r²SCAN+SOC run on AlB2-type TaB2 (P6/mmm), Ce substituting for Ta, 12.5% Ce finished: near-Fermi-level density of states (DOS, window half-width ≈ 0.4 eV) = 0.355 states/eV per atom
DFT-r2SCAN run on Sr2Ag3AlSn4 (P-4m2), neutral Sn vacancy (site 3 of 3), 30-atom cell finished: near-Fermi-level density of states (DOS, window half-width ≈ 0.4 eV) = 0.261 states/eV per atom
DFT-r2SCAN run on Ca3LaInSnGe4 (Pm, No. 6) finished: near-Fermi-level density of states (DOS, window half-width ≈ 0.4 eV) = 0.346 states/eV per atom, alloy formation enthalpy from the P4/m parent compounds La4InSnGe4 and Ca4InSnGe4 = -8.914 meV per atom
AM05 run on ordered Ba0.5Sr0.5FeO3 (P4/mmm, No. 123) finished: near-Fermi-level density of states (DOS, window half-width ≈ 0.4 eV) = 0.255 states/eV per atom, spin polarization ratio near the Fermi energy = -24.75 %, maximum local spin moment = 2.939 μ_B
HISS run on Ru2PtCuAl2 (Cmmm) finished: near-Fermi-level density of states (DOS, window half-width ≈ 0.4 eV) = 0.441 states/eV per atom
DFT-HSE06 run on Cu3AsS4 (Pmn21), Te substituting for Cu (site 2 of 2), 1 in 12 finished: near-Fermi-level density of states (DOS, window half-width ≈ 0.4 eV) = 0.155 states/eV per atom
r²SCAN+rVV10 run on ordered MoVS1.5Te2.5 (P3m1, No. 156), neutral vacant S site (site 2 of 3), simulation box of 36 atoms finished: near-Fermi-level density of states (DOS, window half-width ≈ 0.4 eV) = 0.190 states/eV per atom, spin polarization ratio near the Fermi energy = 4.29 %, cell spin magnetic moment = 7.877 μ_B, maximum local spin moment = 1.713 μ_B
MS1 run on Ta5MoIr6 (Pm) finished: near-Fermi-level density of states (DOS, window half-width ≈ 0.4 eV) = 0.681 states/eV per atom